formula  space group  system  measured  theory  remark  result
tetragonal Ti<sub>2</sub>CaSrO<sub>6</sub>  #121  -  -  PBEsol  -  a 5.400 Å; c-axis length 7.797 Å; crystal density 4.666 g/cc; average nearest-neighbor distance 2.054 Å; shortest O–neighbor distance in the first coordination shell 1.946 Å; longest O bond length in the first coordination shell 1.949 Å
monoclinic AlB<sub>2</sub>N<sub>3</sub>  #12  at 1 GPa  -  r²SCAN+rVV10  -  a 13.43 Å; lattice parameter b 2.657 Å; c-axis length 8.007 Å; crystal density 2.502 g/cc; average nearest-neighbor distance 1.485 Å; shortest B–neighbor distance in the first coordination shell 1.408 Å
SnCdI<sub>4</sub>  -  2D sheet, on the lattice of PbSnI4  -  PBE  -  electron affinity 4.10 eV
tetragonal Co<sub>6</sub>FeMn  #123  at 6 GPa  -  PBEsol  -  magnetic moment 0.65 μ_B/atom
trigonal AlW<sub>2</sub>Hf<sub>2</sub>C<sub>3</sub>  #164  -3% biaxial strain in the (0001) plane  -  r2SCAN  -  a 3.106 Å; c-axis length 24.31 Å; crystal density 12.88 g/cc; average nearest-neighbor distance 2.247 Å; shortest C–neighbor distance in the first coordination shell 2.079 Å; longest C bond length in the first coordination shell 2.300 Å
rhombohedral CoMn<sub>3</sub>Ge<sub>4</sub>  #146  at 4 GPa  -  PET-OMat-S (machine-learned potential)  -  V/N 12.9 Å³/atom
monoclinic In<sub>4</sub>Ag<sub>3</sub>Sb  #6  -  -  PBEsol  -  formation energy per atom 0.02 eV/atom
rhombohedral Al<sub>2</sub>PSb  #166  -  -  PBE  -  crystal density 4.314 g/cc; average nearest-neighbor distance 2.636 Å; a 3.708 Å; c-axis length 20.04 Å; average distance from the Al site to its 6 nearest neighbors 2.725 Å
C11b niobium disilicide  -  -  NbSi2 (hexagonal, P6222): density 5.7 g/cm³ (298 K)  PBE  -  crystal density 5.569 g/cc; average nearest-neighbor distance 2.690 Å; a 3.282 Å; c-axis length 8.252 Å; average distance from the Nb site to its 10 nearest neighbors 2.712 Å
tetragonal InLaMgO<sub>4</sub>  #107  -  -  SevenNet-0 (machine-learned potential)  -  formation energy per atom -2.32 eV/atom
trigonal SnIn<sub>6</sub>AlZr<sub>10</sub>  #162  -  -  vdW-DF-cx  -  formation energy per atom -0.36 eV/atom
monoclinic GeSn<sub>2</sub>S<sub>3</sub>Se<sub>3</sub>  #8  -  -  optB88-vdW  doubtful  harmonic mean of the directional hole effective masses 0.725 m_e
In2PAs  P3m1  +2% biaxial strain in the (0001) plane  -  PET-OMat-S+D3(BJ) (machine-learned potential)  -  V/N 27.8 Å³/atom
orthorhombic HFeSe<sub>2</sub>  #63  -  -  LDA  -  magnetic moment 0.26 μ_B/atom
ZrTiN2  P-6m2  -  -  PBEsol  -  V/N 10.6 Å³/atom
monoclinic PbRb<sub>2</sub>GeO<sub>4</sub>  #5  -  -  r2SCAN  -  average distance from the Rb site to its 4 nearest neighbors 2.886 Å